Calculations on gaseous LiMe⁺ (doublet, cation of: methyllithium) with ωB97X-D3(BJ) yield a Hirshfeld charge of the lithium atom of 0.80 e, a Hirshfeld charge on the CH₃ ligand of 0.20 e, an unpaired spin population on lithium from Hirshfeld analysis of 0.09 and a Hirshfeld spin population ρs(CH₃) of 0.91.
Calculations on a Cl atom (bonded to Al; one of 2 alike) of intact adsorbed AlCl3 on amorphous Al2O3 with 7.2 F per nm² (coverage 0.90 per nm²) with r²SCAN ΔSCF on r²SCAN+rVV10 geometries (remark: not checked against measurements; one small patch, and a learned potential made the glass; the surface is metastable, as it has a lower form; a bond of the surface opens) yield a Cl 2p3/2 BE shift (reference: Cl attached to Al in AlCl3 vapor) of -1.30 eV, an initial-state component of the Cl 2p3/2 binding energy shift with respect to Cl bound to Al in gaseous AlCl3 of -0.69 eV and a screening contribution to the Cl 2p3/2 binding energy shift with respect to Cl bound to Al in gaseous AlCl3 of -0.61 eV.
Calculations on Ca-doped, O-deficient Pca2_1 Hf0.5Zr0.5O2 with Ca on 3.12% of cation sites and O vacancies on 1.56% (charge-compensating) plus 3.12% (uncompensated) of the O sites (stress-free, one quasi-random Zr16Hf15CaO61 cell) with r²SCAN+rVV10 yield a V/N_cation of 33.47 Å3 and a mean displacement of the anions along the polar axis from the cubic fluorite positions of 0.264 Å.
Calculations on the Pt vacancy (VPt) in Pt2Si (diplatinum silicide) (space group #139) with r²SCAN + transition-state theory with r²SCAN vibrations (remark: this method missed its lab check on diffusion in compounds) yield a base-10 logarithm of the c-axis defect diffusivity in cm²/s at 300 °C of -17.1.
With PBEsol at r²SCAN's lattice, we obtain for a vacancy of C next to interstitial H in C (space group Fd-3m) (charge -1, C3v symmetry, local vibrational mode: the highest of 2, mainly a stretch of C-H) a harmonic vibrational wavenumber of 2927 cm^-1.
With DD-PBE0 on HSE06 geometries, we obtain for a pair made of O-site F and the O vacancy (FO–VO) in monoclinic hafnium oxide (space group #14) (charge -2, spin 1/2, on the O site with 4 Hf at a mean 2.20 Å and the O site with 3 Hf at a mean 2.08 Å, about C1 symmetry, nucleus: Hf with 7 O at 2.06 to 2.23 Å, 3.95 Å from the atom with the most spin) a spin density integrated over the atom's Voronoi cell of 0.022 electrons.
Calculations on the reaction cyclo[C(C(C)(CH3))CCC(C)CHCH]* → CH3C(C)C(CC)CHCHCC* on Ru(0001) with harmonic transition-state theory on RPBE//rev-vdW-DF2 yield a log10(k1/s⁻¹), forward step, T = 200 °C of 3.8, a log10(k1/s⁻¹), forward step, T = 300 °C of 5.5, a log10(k1/s⁻¹), forward step, T = 400 °C of 6.7 and a log10 kr (s⁻¹) for the reverse reaction at 300 °C of 6.9.
With RPBE ΔSCF on r²SCAN+rVV10 geometries, we obtain for an F atom (in F3Si; bonded to Si, and to Ru of the surface) of reacted SiF4 (split into F3Si (on Ru) and F (on Al and Ru)) on clean (110) surface of RuAl (coverage 1.00 per nm²) (remark: not checked against measurements; other products may be lower) a F 1s binding energy plus the adsorbate-free surface's work function minus the 1s binding energy of F bonded to Si in gaseous SiF4 of -4.63 eV.
Calculations on the gas-phase reaction VCl3(NEt2) → VCl3 + NEt2 with a collision-limit estimate on r²SCAN-D4//PBE0-D3(BJ) (remark: not checked against measurements) yield a log10 of an upper bound on the high-pressure rate constant in s⁻¹ at 200 °C of -11.5, a log10 of an upper bound on the high-pressure rate constant in s⁻¹ at 300 °C of -6.1 and a log10 of an upper bound on the high-pressure rate constant in s⁻¹ at 400 °C of -2.4.
Calculations on the etch step (*N)2(*NH)Si(NH2) + HF(g) → (*N)2SiF(NH2)···*NH2 (HF adding across the Si-N back bond (to *NH)) on β-Si3N4 (0001) slab with 6.0 surface NH2 and 6.0 surface NH per square nanometer (1.50 nm² cell) with r²SCAN+rVV10 (remark: the saddle covers only part of the step) yield a r(Si-F) at the TS, bond formed of 2.25 Å, a r(N-H) at the TS, bond formed of 1.03 Å, a r(F-H) at the TS, bond broken of 1.65 Å and a lower bound for the TS imaginary mode (magnitude) of 270 cm^-1.
Calculations on Si-site B (BSi) in CoSi2 (cobalt disilicide) (space group #225) with r²SCAN + defect scattering theory (remark: not checked against measurements) yield a specific residual resistivity (dilute limit) of 20.3 μΩ cm per at.%.
With HISS, we obtain for H_i near the a-HfO2/a-SiO2 interface (2.3 Å into the amorphous SiO2 from interface 2, bonded to 1 O at charge +1, bonded to 1 Si at charge -1, Fermi level at the VBM of amorphous HfO2, against H2 molecules) (remark: one site in one model; not converged with the cell's size; not checked against measurements) an E_f (q = -1) of 4.58 eV.
With PBE0-D3(BJ)//ωB97X-D3(BJ), we obtain for gaseous SiH2(OtBu) (name: (tert-butoxo)dihydridosilicon) (remark: not checked against measurements) an ionization energy without geometry relaxation of 7.77 eV, an AIE of 6.75 eV, a vertical EA of 0.39 eV, an EA_adiab of 1.13 eV and an anion VDE of 1.80 eV.
Calculations on one H2O molecule in amorphous Al3O3N (at one cell's lowest site, centred 2.11 Å from the nearest atom of the undisturbed glass, closest contact H to O 1.58 Å) with r²SCAN+rVV10 (remark: not checked against measurements; a learned potential made the glass; for the intact gas, which may also react with the glass) yield an incorporation energy relative to the isolated gas species (negative if bound) of -0.22 eV and a zero-point energy (ZPE) contribution to the energy of solution of 0.14 eV.
With PBEsol ΔSCF on r²SCAN geometries, we obtain for a pair made of Si-site C and O-site N (CSi–NO) in α-quartz silica (space group #154) (charge -1, atom: C with 1 N at 1.32 Å and 3 O at 1.45 to 1.49 Å, part of the defect) (remark: such values missed their lab check) a C 1s binding energy minus that of carbon substituting for silicon in charge state 0 of -3.02 eV.
With DFT-r2SCAN, we obtain for interstitial Mo in amorphous Ir45Ta55 (relaxed from the largest voids, mean over sites) (remark: a learned potential made the glass) a Bader charge of Mo at the transition state of the easiest hop of 0.08 e, a Bader volume of Mo at the saddle point of the lowest-barrier hop of 16.1 Å3, a magnetic moment of Mo at the easiest hop's saddle of 0.0 Bohr magnetons and a distance from Mo to its nearest atom at the easiest hop's saddle of 2.52 Å.